TaW3 in Immm was studied in r2SCAN, where its theoretical energy band gap equals 0.00 eV.
Within PBEsol, La4Te3SeS3 in C2 (on the lattice of Y4Te3SeS3) is found to have a theoretical energy band gap of 1.09 eV.